## sapphire (Al2O3), magnesium atom occupying an aluminum lattice site, spin magnetic moments of 1 and 0 μB in charge states 0 and -1, respectively
DFT-HSE06 results
ΔQ (0/-1): 1.56 amu^½ Å
maximum atomic displacement between charge states 0 and -1: 0.16 angstrom

## monoclinic HfO2 (P21/c), iron interstitial, spin magnetic moments of 2 and 1 μB in charge states 0 and -1, respectively
HISS results
ΔQ (0/-1): 2.99 amu^½ Å
maximum atomic displacement between charge states 0 and -1: 0.21 angstrom

## w-AlN, silicon atom occupying an aluminum lattice site neighboring a nitrogen vacancy, spin magnetic moments of 1 and 0 μB in charge states -1 and -2, respectively, metastable in charge state -2
DFT-HSE06 results
remark: one charge is never the lowest (negative U)
ΔQ (-1/-2): 1.24 amu^½ Å
maximum atomic displacement between charge states -1 and -2: 0.11 angstrom

## N2OSi2 (Cmc21), cobalt atom occupying a silicon lattice site, spin magnetic moments of 6 and 5 μB in charge states +1 and 0, respectively
HISS results
ΔQ (+1/0): 2.51 amu^½ Å
maximum atomic displacement between charge states +1 and 0: 0.24 angstrom

## α-quartz O2Si, carbon atom occupying a silicon lattice site neighboring a germanium atom occupying a silicon lattice site, spin magnetic moments of 1 and 0 μB in charge states +1 and 0, respectively
DFT-HSE06 results
ΔQ (+1/0): 6.09 amu^½ Å
maximum atomic displacement between charge states +1 and 0: 0.75 angstrom

## ordered Hf0.5Zr0.5O2 (Pc), fluorine atom occupying an oxygen lattice site neighboring a hydrogen interstitial, at an O site coordinated by 1 Hf and 2 Zr (mean distance 2.11 Å), magnetic moment 0 μB in charge state +2 and 1 μB in charge state +1
DFT-HSE06 results
remark: one charge is never the lowest (negative U); the pair isn't bound at some charges
ΔQ (+2/+1): 2.07 amu^½ Å
maximum atomic displacement between charge states +2 and +1: 0.20 angstrom

## zircon (O4SiZr), oxygen vacancy, spin magnetic moments of 1 and 0 μB in charge states +1 and 0, respectively
DFT-r2SCAN results
remark: one charge is never the lowest (negative U)
ΔQ (+1/0): 2.47 amu^½ Å
maximum atomic displacement between charge states +1 and 0: 0.24 angstrom

## zincite (OZn), rhenium atom occupying a zinc lattice site, spin magnetic moments of 1 and 2 μB in charge states +4 and +3, respectively
HISS results
remark: an unsure charge correction
ΔQ (+4/+3): 3.11 amu^½ Å
maximum atomic displacement between charge states +4 and +3: 0.22 angstrom

## 4H-CSi (P63mc), scandium atom occupying a silicon lattice site neighboring a carbon vacancy, at the h site of C and the k site of Si, spin moment 1 μB in charge state 0 and 0 μB in charge state -1
DD-r2SCAN results
remark: the spin is unsure
ΔQ (0/-1): 1.16 amu^½ Å
maximum atomic displacement between charge states 0 and -1: 0.10 angstrom

## zircon-type HfO4Si, yttrium atom occupying a hafnium lattice site, spin magnetic moments of 1 and 0 μB in charge states 0 and -1, respectively
DFT-HSE06 results
remark: depends on the cell's size
ΔQ (0/-1): 3.52 amu^½ Å
maximum atomic displacement between charge states 0 and -1: 0.41 angstrom

## interstitial O near the interface of amorphous HfO2 on amorphous In2O3, 3.1 Å into the amorphous HfO2 from interface 1, bonded to 3 Hf at charge 0, bonded to 3 Hf at charge -2
DFT-HSE06 results
remark: one site in one model; one charge is only metastable; includes a wider rearrangement of the stack; the defect moves or rebonds away from this site; not converged with the cell's size; its depth differs with its charge; this method missed its lab check; includes rebonding
ΔQ (0/-1): 20.0 amu^½ Å

## monoclinic O2Zr, native oxygen interstitial, spin magnetic moments of 0 and 1 μB in charge states 0 and -1, respectively
HISS results
remark: one charge is never the lowest (negative U)
ΔQ (0/-1): 5.76 amu^½ Å
maximum atomic displacement between charge states 0 and -1: 1.03 angstrom

## rhombohedral perovskite AlLaO3, iron atom occupying an aluminum lattice site, spin magnetic moments of 5 and 4 μB in charge states 0 and -1, respectively
DFT-HSE06 results
ΔQ (0/-1): 2.06 amu^½ Å
maximum atomic displacement between charge states 0 and -1: 0.08 angstrom

## beta-Ga2O3 (C2/m), Au on Ga's site, on the Ga site with 6 O neighbours at a mean 2.00 Å, net spin 0 μB at charge 0 and 1 μB at charge -1
DFT-r2SCAN results
ΔQ (0/-1): 2.48 amu^½ Å
maximum atomic displacement between charge states 0 and -1: 0.22 angstrom

## interstitial H near the HfO2/Ge(001) interface, 0.4 Å into the Ge from interface 2, the lower (001) face of Ge against HfO2, bonded to 1 O at charge +1, bonded to 1 O at charge -1
DFT-HSE06 results
remark: one site in one model; one charge is only metastable; includes a wider rearrangement of the stack; the H stays a proton, with its electrons on the stack's own atoms; its depth differs with its charge; this method missed its lab check; includes rebonding
ΔQ (+1/-1): 22.4 amu^½ Å

## α-quartz GeO2, yttrium atom occupying a germanium lattice site, spin magnetic moments of 1 and 0 μB in charge states 0 and -1, respectively
DD-r2SCAN results
remark: the same atoms are lower as another defect
ΔQ (0/-1): 9.02 amu^½ Å
maximum atomic displacement between charge states 0 and -1: 0.80 angstrom